{"compound": "Ag at the coincidence interface of Cu(111) with Ta-terminated rock-salt TaN(111)", "system": "one solute atom per 0.72 nm², matched at 13:9 surface cells, rotated by 13.9°, TaN strained by -2.3% and -2.3%", "method": "RPBE", "remark": "the same calculation in r2SCAN missed its lab check; an idealized interface, with no sites tried inside the TaN; the partner has distorted; the conductor would break within itself first", "change in ideal work of separation per segregant atom, Rice-Wang thermodynamic model, segregant on the Cu fracture surface (negative if embrittling) [eV]": -0.31}
{"compound": "diamond (carbon)", "system": "Cl_C defect, defect charge -1, spin moment 2 μB, concentration 1·10²⁰ cm⁻³, RTA solution at T = 300 K, neglecting scattering by free electrons and holes", "method": "HSE06 (partly with r²SCAN force constants) + T-matrix and Boltzmann transport", "remark": "the same calculation in r2SCAN missed its lab check on dopants that give free carriers; leaves out scattering by the defect's spin or reorientation; from a small supercell, whose images affect the defect strongly", "frequency below which phonons contribute 50% of κL [THz]": 4.7, "cutoff phonon mean free path for 50% accumulation of κ_lat [nm]": 2600}